DFT results

PBEsol+DMFT run on ZrTi2Se6 [R-3, No. 148] finished: largest lasting moment of a d shell in the paramagnet = 0.039 μB, largest instantaneous moment of a d shell = 1.460 μB, mass enhancement of the quasiparticles = 1.065